First-principles data

Crystal, Space group, Method, Net moment [μB per atom]
hexagonal I2KLi, P6_3/mmc, r2SCAN+rVV10, 0.00
tetragonal GeTeZr, P4/nmm, r2SCAN+rVV10, 0.00